Simulation summary

| formula | case | theory | remark | lower limit of log10 r<sub>uptake</sub>(W(110)) − log10 r<sub>uptake</sub>(SiO<sub>2</sub>) at 150 °C | lower limit of log10 r<sub>uptake</sub>(W(110)) − log10 r<sub>uptake</sub>(SiO<sub>2</sub>) at 250 °C | lower limit of log10 r<sub>uptake</sub>(W(110)) − log10 r<sub>uptake</sub>(SiO<sub>2</sub>) at 350 °C | upper bound on log10 of the uptake-rate ratio, W(110) to SiO<sub>2</sub>, at 150 °C | upper bound on log10 of the uptake-rate ratio, W(110) to SiO<sub>2</sub>, at 250 °C | upper bound on log10 of the uptake-rate ratio, W(110) to SiO<sub>2</sub>, at 350 °C |
|---|---|---|---|---|---|---|---|---|---|
| clean W(110) vs. amorphous SiO<sub>2</sub> with 4.1 OH/nm² | initial uptake of trichloro(cyclopentadienyl)hafnium after the inhibitor acetylacetone (enol) (100 Pa; a full layer wherever it stays), 10 Pa precursor partial pressure | transition-state theory on optB88-vdW//r2SCAN+rVV10 (no better than guessing on published processes) | r2SCAN+rVV10 missed its lab check on sticking probabilities; first steps on ideal surfaces, not a film's selectivity; one patch of a glass that a learned potential made; the limits are for a further step that takes 1 s or no time; the slab has a lower form; this approach missed its lab check on selectivity; uptake on SiO2 may be too low; uptake on W(110) is rough | -22.2 | -19.2 | -18.1 | -20.4 | -16.7 | -13.9 |